Computed values

Within rev-vdW-DF2, Nb6ReAl (Pm-3) is found to have a density of states within about 0.2 eV of the Fermi level of 0.681 states/eV per atom.
Within MS2, MgPd2Ga (Fm-3m) is found to have a density of states within about 0.2 eV of the Fermi level of 0.395 states/eV per atom and a mean Fermi velocity of 8.564 10⁵ m/s.
Within DFT-PBEsol, TiRuPdGa (I-4m2) is found to have a density of states within about 0.2 eV of the Fermi level of 0.310 states/eV per atom, a mean Fermi velocity of 5.667 10⁵ m/s, a shear modulus (Hill average) of 84.37 GPa, a Young's modulus (Hill average) of 222.9 GPa, an elastic constant C11 of 285.7 GPa and an elastic constant C12 of 166.5 GPa.
Within DFT (LDA), NiAgAl2 (R3m) is found to have a density of states within about 0.2 eV of the Fermi level of 0.432 states/eV per atom and a mean Fermi velocity of 5.455 10⁵ m/s.
Within optB88-vdW, ordered Zr0.5Ti1.5OS (P3m1) (constrained to the ZrTi3C2S2 lattice) is found to have a density of states within about 0.2 eV of the Fermi level of 0.729 states/eV per atom.
Within HISS, TiSnS2Se2 (Pm) (P = 6 GPa) is found to have a density of states within about 0.2 eV of the Fermi level of 0.057 states/eV per atom.
Within vdW-DF3-opt2, ZnNiSb2 (P-3m1) (constrained to the AuNiSb2 lattice) is found to have a density of states within about 0.2 eV of the Fermi level of 0.429 states/eV per atom and a mean Fermi velocity of 6.266 10⁵ m/s.
ZnRhF6 (R-3) was studied in vdW-DF-C09, where its density of states within about 0.2 eV of the Fermi level equals 0.820 states/eV per atom, its spin polarisation near the Fermi level equals -91.98 % and its largest spin moment on one atom equals 0.624 μB.
InSn (P4/mmm) was studied in optPBE-vdW, where its density of states within about 0.2 eV of the Fermi level equals 0.614 states/eV per atom, its Drude plasma energy (mean over directions) equals 8.938 eV, its Drude plasma energy (in the basal plane) equals 9.376 eV, its Drude plasma energy (along c) equals 7.990 eV, its resistivity times mean free path, ρλ (mean over directions) equals 8.255 10⁻¹⁶ Ω m² and its resistivity times mean free path, ρλ (in the basal plane) equals 7.624 10⁻¹⁶ Ω m².
Ba2CaLaSb2 (P-4m2) (constrained to the Ba2CaScSb2 lattice) was studied in HISS (remark: doubtful: the average over energy may be far from the value at the Fermi level itself, and can even change the other way), where its density of states within about 0.2 eV of the Fermi level equals 1.136 states/eV per atom.
Within rev-vdW-DF2, Na2Cu2ZrSe4 (C2/m) (constrained to the Na2Cu2ZrS4 lattice) is found to have a density of states within about 0.2 eV of the Fermi level of 0.096 states/eV per atom.
TiCuAl2 (Imm2) (constrained to the CoCuAl2 lattice) was studied in DFT-r2SCAN, where its density of states within about 0.2 eV of the Fermi level equals 0.744 states/eV per atom, its mean Fermi velocity equals 3.918 10⁵ m/s, its Drude plasma energy (mean over directions) equals 5.409 eV and its resistivity times mean free path, ρλ (mean over directions) equals 7.614 10⁻¹⁶ Ω m².